Calculated properties

HISS predicts that rhombohedral MgBiO3 [#148] (+2% isotropic strain within the (10-10) plane) has a calculated band gap of 2.48 eV.